near-interface V_O–S complex for SiO<sub>2</sub> on polar-face 4H-SiC, 0.9 Å into the a-SiO<sub>2</sub> from interface 1, (0001) Si face of 4H-SiC in contact with SiO<sub>2</sub> by HISS (remark: one site in one model; not checked against measurements) -> binding energy (positive if bound) relative to a free S atom (charge +1 before and after) 3.39 eV, binding energy (positive if bound) relative to a free S atom (charge 0 before and after) 3.57 eV, binding energy (positive if bound) relative to a free S atom (Fermi level at the VBM of 4H-SiC) 2.23 eV, binding energy (positive if bound) relative to a free S atom (Fermi level at mid-gap of 4H-SiC) 3.57 eV, binding energy (positive if bound) relative to a free S atom (Fermi level at the CBM of 4H-SiC) 3.57 eV
[GeCl<sub>3</sub>]⁻(aq), TPY-3 geometry, singlet spin state by B3LYP-D4/C-PCM with no outer waters -> zero-point energy 6.9 kJ/mol, coordination number of Ge 3
a-In-Zn-O (cation ratio In:Zn = 1:1), O atom (bonded to 1 In and 3 Zn; 3.34 Å from the defect) at interstitial H (charge -1; as a hydroxyl; nearest metals In at 2.2 Å, Zn at 2.3 Å, Zn at 2.3 Å, Zn at 2.5 Å and Zn at 2.8 Å) by r²SCAN (remark: such values missed their lab check; a learned potential made the glass; it may ionize in a larger cell; metals trap two of the electrons, and in HSE06 such forms are almost never as stable as charge +1) -> quadrupole coupling C_Q of ¹⁷O 2.64 MHz, field-gradient asymmetry η 0.23
bare β-Ga2O3(010), surface Ga atom (bonded to 3 O, and to F of the adsorbate; 0.3 Å below the adsorbate-free surface's top heavy atom; one of 2 alike) beside reacted SiF4 (split into F3Si (on Ga and O) and F (on Ga)), coverage 0.73 per nm² by PBEsol ΔSCF on r2SCAN+rVV10 geometries (remark: its lab check passed, but had no case like this; the surface is metastable, as it has a lower form; its calibration, in a metal, may not carry over; other products may be lower) -> core-level Ga 2p3/2 binding energy (from the vacuum level of the adsorbate-free surface, calibrated to one measured line) 1123.38 eV
one Na atom on free-standing monolayer 1H-MoS2 with two S vacancies, one in each face and as close as they can be, at 2% biaxial tension, where it lands by r2SCAN+rVV10 -> shortest Na-S distance 3.12 Å
AlN(10-10), with one NH2 on each top Al and one H on each top N, band of the antisymmetric N-H stretch of hydrogen-bonded NH2 bonded to Al and Hf (one mode per cell) at the reacting site after the step N-H* + N-Hf(NH2)3* → (N)2Hf(NH2)2* + NH3 (earlier: HfCl4 binds at N-H and loses Cl as HCl, then NH3 replaces the grafted group's Cl with NH2, releasing HCl (three times)), 0.9 nm² cell by rev-vdW-DF2 (remark: the product may have lower forms) -> mean length of the stretching bonds 1.035 Å
zinc-blende boron nitride, S–H defect pair (S<sub>N</sub>–H<sub>i</sub>), charge +1, spin 1/2, about Cs symmetry, nucleus: B with 3 N at 1.52 to 1.54 Å and 1 S at 1.78 Å, 2.57 Å from the atom with the most spin by DD-PBE0 on HSE06 geometries (remark: this charge is never the stable one) -> isotropic ¹¹B hyperfine coupling a 17.8 MHz, axial ¹¹B hyperfine coupling b (A∥ = a + 2b) 2.02 MHz, quadrupole coupling eQVzz/h of ¹¹B 0.95 MHz, net spin on the atom (in its Voronoi cell) 0.031 electrons
α-cristobalite SiO<sub>2</sub>(101) surface with 4.9 single silanol groups per nm², band of the skeletal bend at CH bonded to two C and Ir (mixed with the antisymmetric Ir-C stretch of CH bonded to two C and Ir; the 2nd highest in wavenumber of 4 such; 2 modes per cell) at the reacting site after the step O-H* + Ir(MeCp)(chd) → O-Ir(chd)* + MeCpH (chd = 1,3-cyclohexadiene), cell covering 1.6 square nanometres by r2SCAN+rVV10 (remark: the product may have lower forms; less sure, as it couples to atoms that were held) -> share of the named motion in the band 42 %
alpha-Al2O3 (R-3c), Cl on O's site next to Zn on Al's site, charge +1, spin 1/2, about C1 symmetry, nucleus: Al with 5 O at 1.78 to 2.03 Å and 1 Cl at 2.25 Å, 2.03 Å from the atom with the most spin by r2SCAN on HSE06 geometries (remark: the isotropic part lacks core polarization) -> isotropic ²⁷Al hyperfine coupling a -9.66 MHz, axial ²⁷Al hyperfine coupling b (A∥ = a + 2b) 0.67 MHz
zircon-type ZrSiO<sub>4</sub>, P–H defect pair (P<sub>Si</sub>–H<sub>i</sub>), charge 0, Cs symmetry, local vibrational mode: the 2nd highest of 5, a bend or wag of H across its bond to P by r²SCAN -> isotope shift of the harmonic wavenumber (¹⁸O in place of ¹⁶O at an O 1.63 Å from the defect's P) -2.7 cm-1
aluminum arsenide (AlAs), substitutional vanadium impurity at the Al site, minimum-energy configuration at every charge state by DD-r2SCAN (remark: not checked against measurements) -> lowest principal value of the elastic dipole (positive if it expands the crystal) (charge -1, Fermi level at the valence band top) 2.0 eV, middle principal value of the elastic dipole (positive if it expands the crystal) (charge -1, Fermi level at the valence band top) 2.0 eV, highest principal value of the elastic dipole (positive if it expands the crystal) (charge -1, Fermi level at the valence band top) 5.0 eV
cleavage of Si<sub>3</sub>H<sub>8</sub>* into SiH<sub>3</sub>SiHSiH<sub>3</sub>* + H* on a TaSi<sub>2</sub>(10-12) slab terminated by Si and pre-covered by 7.9 CH<sub>3</sub> per nm², 1.53 nm² of surface per periodic cell by harmonic transition-state theory on rev-vdW-DF2 (remark: this method missed its lab check on clean surfaces' barriers; the surface itself rearranges; the layer rearranges into a higher form than its reference, and a lower one may exist; an adsorbed state may be short-lived; the layer has a lower arrangement that the search missed; the saddle has no imaginary mode on a rigid slab; counts from the reactant's rearranged layer; the top may be too high, as its layer is in a higher form than the reactant's; the saddle is mainly another motion than the bond's breaking; further bonds break past the saddle) -> log10 of the backward rate constant in s⁻¹ (300 °C, per site at unit coverages) -5.5
amorphous GeSe, reaction Ge-Se + H2O → Ge-OH + H-Se of one molecule with one Ge-Se bond, at one 2.52 Å bond picked for a low transition state, with the attacked Ge bonded to 3 Se, and the leaving Se to 2 Ge at an angle of 89° to the bond by PBE0-D3(BJ) on r2SCAN+rVV10 geometries (remark: a learned potential made the glass; the attacked bond doesn't fully break; a higher saddle may lie on the way) -> computed gap of the cell at Γ (at the transition state) 1.89 eV
hydroxylated hexagonal La2O3(0001), with 10.0 OH per nm², band of the bend of OH bonded to Hf and two La (the 2nd highest in wavenumber of 3 such; one mode per cell) at the reacting site after the step O-H* + HfCl4 → O-HfCl3* + HCl, 1.2 nm² cell by rev-vdW-DF2 (remark: such values missed their lab check in r2SCAN+rVV10; one of several forms of this termination; the product may have lower forms) -> harmonic wavenumber 786 cm-1
Sn at the Σ3 (112)[1-10] symmetric tilt grain boundary in fcc Rh, substituting for Rh, 2.83 solute atoms per nm² by r²SCAN -> shortest Sn-Rh distance 2.63 Å, Bader charge of the Sn solute 0.89 e, expansion normal to the boundary, relative to the clean one 0.12 Å
surface Cl-transfer reaction Al(N(CH<sub>3</sub>)<sub>2</sub>)2* + ZrCl<sub>4</sub>* → Al(N(CH<sub>3</sub>)<sub>2</sub>)2Cl* + ZrCl<sub>3</sub>* on ZrAl<sub>3</sub>(110) (D023 structure, Al-terminated) by harmonic transition-state theory on rev-vdW-DF2 (remark: this method missed its lab check on barriers) -> log10 of the forward rate constant in s⁻¹ (200 °C, per site at unit coverages) 4.1, log10 of the forward rate constant in s⁻¹ (300 °C, per site at unit coverages) 5.5, log10 of the forward rate constant in s⁻¹ (400 °C, per site at unit coverages) 6.4, log10 of the backward rate constant in s⁻¹ (300 °C, per site at unit coverages) 9.1
bilayer of a-Al<sub>2</sub>O<sub>3</sub> on top of a-InGa<sub>3</sub>Zn<sub>2</sub>O<sub>8</sub>, Al atom (bonded to 4 O at 1.81 to 1.93 Å and 1 N at 1.84 Å; bonded to the added N; 3.4 Å into the amorphous Al2O3 from the interface) at an O vacancy with added N (charge 0; spin moment 1 μB; 5.2 Å into the amorphous Al2O3 from the interface) in a stack by r2SCAN ΔSCF on HSE06 geometries (remark: atoms' shifts narrowly missed their lab check; one small model of the interface; the mean of any spin-split line; includes a wider rearrangement of the stack; the frozen core made Al's shifts 12% off in test molecules) -> core-level Al 2p binding-energy shift (relative to the mean line inside the amorphous Al2O3 without the defect) -0.55 eV
a bilayer of GaSe-type GaInS2 (S-In-Ga-S from the bottom) on HfSe2 in AbC BccB stacking, sites lettered from the bottom, anions in capitals, strained to a common lattice by HSE06-D3(BJ) on r2SCAN+rVV10 geometries (remark: not checked against measurements; sensitive to the layer spacing, which this method didn't relax) -> energy relative to AbC AbbA stacking 20.62 meV per unit cell
uncoated RuO<sub>2</sub>(110) substrate, ordered monolayer of the phosphonic acid C18H39O3P (R-PO(OH)2 → RPO3H* + H*, R = octadecyl, H* on a surface anion), Γ = 3.4 molecules nm⁻², 2/cell by r2SCAN+rVV10 on rev-vdW-DF2 geometries (remark: this kind of calculation missed its lab check; r2SCAN+rVV10's magnetism here may be an artefact; such changes were mostly too negative; a proton has passed between the heads, so the equation gives their average form; without spin, though the layer may be magnetic) -> change in work function on coating -0.41 eV
non-crystalline In–Ga–Zn oxide with [In]:[Ga]:[Zn] = 2:1:2, Ga atom (bonded to 4 O; 3.65 Å from the defect) at interstitial H (charge -1; as H on metal; nearest metals Ga at 1.7 Å, In at 1.8 Å, Zn at 3.0 Å, In at 3.0 Å and Zn at 3.1 Å) by HSE06 on r2SCAN geometries (remark: such values missed their lab check; a learned potential made the glass; usually not the lowest form at this charge; includes a lasting rearrangement of the glass) -> quadrupole coupling C_Q of ⁷¹Ga -4.9 MHz
4H-silicon carbide, substitutional Al impurity at the C site, cubic-like C lattice site (k), N↑ − N↓ = 1 at charge +2 and 2 at charge +1 (moments in μB), local-minimum but not lowest-energy structure at charge +1 by HSE (remark: the same atoms are lower as another defect; the spin is unsure; a lower electronic state was found; such energies were too low in their lab check) -> vertical emission energy if radiative (electron capture at charge +2) 1.05 eV, vertical photoionization energy (electron release from charge +1) 2.81 eV, vertical emission energy if radiative (hole capture at charge +1) 0.33 eV, vertical photoionization energy (hole release from charge +2) 2.09 eV
near-surface diffusion of atomic B into the Cu(110) slab, B areal density 1.8 nm⁻², initial state: most stable surface site, final state: most stable subsurface site no deeper than 2.15 Å by r2SCAN+rVV10 on rescaled rev-vdW-DF2 geometries (remark: not checked against measurements; the saddle leads to a state with a displaced host atom) -> overall barrier (without zero-point energy) 0.30 eV
loss of one O atom from adsorbed CH<sub>3</sub>N(CH<sub>3</sub>)CH<sub>2</sub>C(CH<sub>3</sub>)O to the surface, forming CH<sub>3</sub>CCH<sub>2</sub>N(CH<sub>3</sub>)CH<sub>3</sub>* and O*, on Al-terminated Ni<sub>2</sub>Al<sub>3</sub>(10-11) by rev-vdW-DF2 (remark: not checked against measurements) -> reaction energy (each species adsorbed separately) -1.40 eV
CuCl(110) facet, ligand transfer Cl* + Hdmae → dmae* + HCl (dmae = 2-dimethylaminoethoxide), which hands dmae to a top Cu atom (originally bonded to 3 Cl), simulation cell with a 1.60 nm² cross-section parallel to the surface by RPBE//r2SCAN+rVV10 (remark: r2SCAN+rVV10 missed its lab check on barriers; a bond has opened before the start, over an unknown barrier; a lower path may exist; other bonds change too; the saddle may be that of another motion; the whole slab distorted, so it may not be the real surface) -> activation barrier (from the adsorbed state) 1.83 eV
the reaction Al(CH3)(Cp)* → Al(CH3)* + (Cp)* on Al/Ru-terminated RuAl(110) by rev-vdW-DF2 (remark: this method puts whole depositions too far uphill; an adsorbate's ring lies on the surface, and has nearly left its metal) -> reaction energy (each species adsorbed separately) -0.39 eV
gas-phase dissociation La(NHMe)3⁻ → La(NHMe)2 + NHMe⁻ by ωB97M-V//ωB97X-D3(BJ) (remark: not checked against measurements) -> dissociation energy at 0 K 3.43 eV
GaP (F-43m) with O on 3.12% of the P sites (7.7×10²⁰ cm⁻³), periodic array of neutral dopants, at the undoped r2SCAN lattice, no spin-orbit coupling by TASK on r2SCAN geometries (remark: not checked against measurements) -> computed band gap of the undoped host 2.371 eV
V_O with added N near the a-HfO<sub>2</sub>/a-Al<sub>2</sub>O<sub>3</sub> interface, 0.1 Å from interface 1 on the amorphous Al<sub>2</sub>O<sub>3</sub> side by HISS (remark: one site in one model; includes a wider rearrangement of the stack; not checked against measurements) -> binding energy (positive if bound) relative to a free N atom (charge -1 before and after) 9.22 eV, binding energy (positive if bound) relative to a free N atom (Fermi level at the CBM of amorphous HfO2) 9.14 eV
surface reaction MoO<sub>2</sub>Br<sub>2</sub>_ads → MoOBr<sub>2</sub>_ads + O_ads on Mo(110) with 10.7 × 10¹⁴ cm⁻² of preadsorbed CO, 1.12 nm² of surface per periodic cell by harmonic transition-state theory on rev-vdW-DF2 (remark: this method missed its lab check on clean surfaces' barriers; the saddle has no imaginary mode on a rigid slab; any barrier to entering the layer is left out; may be too fast, as any rise to the separated fragments isn't counted; further bonds break past the saddle) -> log10 of the reaction probability per collision from the gas (300 °C, if the layer doesn't block it) -0.2
bare, unpassivated (-111) surface of the monoclinic polymorph of HfO<sub>2</sub>, surface O atom (bonded to 3 Hf, and to Si of the adsorbate; 0.5 Å below the adsorbate-free surface's top heavy atom) beside intact adsorbed SiH2(NHtBu)2, areal coverage of 0.76 per square nanometer by r2SCAN+rVV10 (remark: at best metastable, as a reacted form is lower) -> shortest bond length O-Hf 2.21 Å, longest bond length O-Hf 2.36 Å, bond length O-Si (to the adsorbate) 1.74 Å
an O vacancy with added 2 F near the interface of orthorhombic Hf0.5Zr0.5O2(100) on amorphous Al2O3, 0.0 Å into the amorphous Al2O3 from interface 1 by HSE (remark: one site in one model; the glass itself may hold the carrier; this method missed its lab check) -> transition level above valence band of orthorhombic Hf0.5Zr0.5O2 (0/-2) 5.37 eV
β-Si<sub>3</sub>N<sub>4</sub>(0001) with F and NH coverages of 6.0 and 6.0 nm⁻², etch step (*N)2SiF2 + HF(g) + NH3(g) → (*N)SiF3 + *NH + NH3(g) (HF breaking the Si-N back bond, with NH3 as the proton's relay; once the site has reacted with 1 HF; the site also has a dative bond to *NH2), computational cell spanning 1.50 nm² in the surface plane by r2SCAN+rVV10 (remark: one edge is a state of the slab's back; other bonds change too) -> highest occupied level of the slab (after the step, with any gaseous product gone, relative to vacuum) -6.44 eV, lowest unoccupied level of the slab (after the step, with any gaseous product gone, relative to vacuum) -1.85 eV